Computed values

## amorphous In-Zn-O with In:Zn = 1:5, Zn atom (bonded to 4 O; 2.86 Å from the defect) at interstitial H (charge +1; as a hydroxyl; nearest metals Zn at 2.2 Å, Zn at 2.3 Å, Zn at 2.5 Å, Zn at 2.8 Å and Zn at 2.9 Å)
r2SCAN results
remark: such values missed their lab check; a learned potential made the glass
⁶⁷Zn NQCC (C_Q): 17.4 MHz
quadrupole asymmetry parameter η: 0.76

## amorphous 1:3:2 indium-gallium-zinc oxide, Zn atom (bonded to 5 O; to 4 O without the defect; 3.69 Å from the defect) at an O vacancy (charge 0; the missing O was bonded to 1 In, 2 Ga and 1 Zn; nearest metals In at 1.6 Å, Ga at 2.0 Å, Zn at 2.1 Å, Ga at 2.2 Å and Zn at 3.6 Å)
LAK on r2SCAN geometries results
remark: such values missed their lab check; a learned potential made the glass
⁶⁷Zn NQCC (C_Q): -14.5 MHz

## amorphous 2:1:3 indium-gallium-zinc oxide, Zn atom (bonded to 4 O; 2.75 Å from the defect) (the higher in coupling of 2 such) at interstitial H (charge +1; as a hydroxyl; nearest metals In at 2.5 Å, Zn at 2.6 Å, In at 2.6 Å, Zn at 2.7 Å and Zn at 2.8 Å)
LAK on r2SCAN geometries results
remark: such values missed their lab check; a learned potential made the glass
⁶⁷Zn NQCC (C_Q): 19.2 MHz

## amorphous 3:2:1 indium-gallium-zinc oxide, Zn atom (bonded to 4 O; 3.68 Å from the defect) at an O vacancy with one H 6.8 Å away (charge +1; as H on metal; the missing O was bonded to 2 In, 1 Ga and 1 Zn; the metals nearest to the vacant site are Zn at 1.9 Å, In at 1.9 Å, Ga at 2.3 Å, In at 2.5 Å and In at 3.4 Å)
HSE06 on r2SCAN geometries results
remark: such values missed their lab check; a learned potential made the glass; includes a lasting rearrangement of the glass
⁶⁷Zn NQCC (C_Q): 20.4 MHz